First-principles data

ordered Na0.5Li0.5NbO3 (space group R3), (0001) in-plane biaxial strain of +3.6% by rev-vdW-DF2 -> theoretical band gap 3.04 eV
ScBP2 (space group P-3m1) by PET-OMat-S (machine-learned potential) -> energy of formation -0.41 eV per atom
Ca3Hf3Sn2C2 (space group P-4m2) by r²SCAN -> energy of formation -0.43 eV per atom
BiCl3, nanosheet, uniaxial strain of +0.8% in the sheet plane, transverse to the shortest primitive vector by GGA-PBE -> electron affinity 4.44 eV
Ba4Zr3TaO12 (space group Im-3m) by r2SCAN+rVV10 -> density of states within about 0.4 eV of the Fermi level 0.149 states/eV per atom
ordered Zr0.5Ti0.5O2 (space group I-4m2) by PBEsol+D3(BJ)-ATM -> mean electron mass 0.71 electron masses
LiCaAlP2 (space group Pmmm), -2.25% biaxial strain parallel to (001), zero out-of-plane strain by GGA-PBE -> mean distance to the nearest neighbour 2.524 Å, shortest distance from Al to its first shell of neighbours 2.415 Å, longest distance from Al to its first shell of neighbours 2.415 Å
ordered Hg0.25Mg0.75S (space group Pm), at 4.5 GPa by GGA-PBE -> mean electron mass 0.23 electron masses
ordered In0.5Ga1.5O3 (space group Cm), (010) in-plane biaxial strain of +2% by GGA-PBEsol -> longest distance from In to its first shell of neighbours 2.228 Å, strain normal to the (010) plane -1.185 %
InAl5P3As3 (space group Cm) by GFN1-xTB (tight binding) -> volume 22.3 Å³ per atom
VTe2, nanosheet, with the lattice vectors of CrTe2 by GGA-PBEsol -> mean distance to the nearest neighbour 2.655 Å, height between the outermost atoms 3.474 Å, mean distance from the V site to its 6 nearest neighbours 2.685 Å
orthorhombic BaTiO3, -2.4% biaxial strain parallel to (001), zero out-of-plane strain by GGA-PBE -> energy relative to the unstrained cell 17.08 meV/atom, mean in-plane stress, positive in tension -8.867 GPa